RbHoS2 in R-3m was studied in DFT (PBEsol) (remark: not the ground state), where its largest spin moment on one atom equals 3.819 μB.

Within DFT (LDA), Se substituting for N in Ti2N in P-3m1 (1 in 9) (remark: doubtful: it includes the strain energy of another functional's geometry) is found to have a substitution energy of 4.62 eV.

Within PET-OMat-S (machine-learned potential), the rhombohedral NbNi3(0001) surface in R-3m (19.2-Å-thick slab) is found to have a surface energy of 2.02 J/m².

Within r2SCAN+rVV10, Br substituting for Te (site 3 of 4) in GeBi4Te7 in P-3m1 (1 in 21) is found to have a substitution energy of -0.16 eV.